First-principles data

According to TM, Pt2GeO6 in C2/m has an effective mass of electrons of 0.89 m₀.

At the GGA-PBEsol level, BiSbSe3 in P21/m, no. 11 shows a frequency of the lowest Γ-point optical mode (negative values denote imaginary frequencies) of 29.74 cm^-1.

At the HSE level, NV2Zr in Cmmm, no. 65 shows a formation energy of -0.82 eV per atom.

At the r²SCAN level, Ta2NbAsSb2 in Amm2 (remark: without LO-TO splitting) shows a highest Γ-point phonon frequency of 242 cm^-1.

At the HSE06+BSE level, AgBiF4 in P4/mmm, no. 123 shows a binding energy of the lowest zero-momentum exciton of 0.950 eV and a refractive index n at 589 nm with electron-hole interaction of 1.831.

According to HSE, AgTi4 in I4/mmm, no. 139 has an average DOS within approximately ±0.2 eV of the Fermi level of 0.847 states/eV per atom.

According to GGA-PBEsol, TiSiO4 in Cmmm has an orientationally averaged effective hole mass (harmonic average) of 1.788 m₀, a Hill-averaged shear modulus GH of 149.5 GPa, a polycrystalline Young's modulus (Hill) of 375.7 GPa, a Hill-averaged Poisson ratio of 0.256 and a polycrystalline longitudinal sound velocity of 10.36 km/s.

According to r²SCAN, AlGa2P3 in I-4m2, no. 119 (-0.75% biaxial strain in the (001) plane) has a frequency of the lowest Γ-point optical mode (negative values denote imaginary frequencies) of 103.4 cm^-1, a directionally averaged lattice thermal conductivity κL at 300 K of 52.02 W/m-K, a κ_lat ⊥ c at 300 K of 54.87 W/m-K and an isotopically pure lattice thermal conductivity κ_pure at 300 K, averaged over x, y and z of 53.76 W/m-K.

At the SevenNet-l3i5 (machine-learned potential) level, Co3Fe2Ga6Ru in C2/m, no. 12 shows an incompressibility of 159 GPa.

According to HSE, CaAu3SnGe in P-6m2 has a calculated E_gap of 0.00 eV.

According to GGA-PBEsol, LiNaTe in F-43m, no. 216 has a maximum zone-centre phonon frequency ω_max of the modelled cell of 299.2 cm^-1 and an alloy formation enthalpy from the Fm-3m parent compounds Li2Te and Na2Te of 49.57 meV/atom.

According to r²SCAN, AlB8Mg3 in P6/mmm, no. 191 has a formation energy of -0.19 eV per atom.

According to GFN1-xTB (tight binding), C6HfSi5 in R3, no. 146 has a θD from elastic constants of 654.1 K.

At the SOGGA level, HfMgNi2 in Fm-3m, no. 225 shows a calculated E_gap of 0.00 eV.

At the vdW-DF level, CuTa in P-6m2, no. 187 (remark: without LO-TO splitting) shows a highest Γ-point phonon frequency of 191 cm^-1.

According to GGA-PBEsol, Ba3O2Te in P-3m1, no. 164 (remark: without LO-TO splitting) has a highest Γ-point phonon frequency of 328 cm^-1.

At the HSE level, CHf2In in R-3m, no. 166 shows an average DOS within approximately ±0.2 eV of the Fermi level of 0.206 states/eV per atom and a mean carrier speed at the Fermi energy of 7.707 10⁵ m/s.

According to HSE, ScAgS2 in P-3m1 (on the lattice of ScAgSe2) has a calculated E_gap of 2.43 eV.

According to HSE, LaLuS2 in P4/mmm, no. 123 has a frequency of the lowest Γ-point optical mode (negative values denote imaginary frequencies) of 77.81 cm^-1.

At the r²SCAN level, Ge3N8Si2Zr in R-3m, no. 166 shows a formation energy of -0.48 eV per atom.

According to HSE, RuV3 in Immm, no. 71 has an average DOS within approximately ±0.2 eV of the Fermi level of 0.470 states/eV per atom and a mean carrier speed at the Fermi energy of 5.357 10⁵ m/s.

At the r²SCAN level, LaIrH6 in R-3m (+1.2% biaxial strain in the (11-20) plane) shows a strain perpendicular to the (11-20) plane of -0.613 %.

According to GGA-PBEsol, Mg2ZnO3 in C2/c has a frequency of the lowest Γ-point optical mode (negative values denote imaginary frequencies) of 155.7 cm^-1, a directionally averaged lattice thermal conductivity κL at 300 K of 11.87 W/m-K and an isotopically pure lattice thermal conductivity κ_pure at 300 K, averaged over x, y and z of 12.07 W/m-K.

According to MS2, Al2As2Ga3P3 in Imm2, no. 44 (remark: doubtful) has an effective mass of electrons of 0.31 m₀.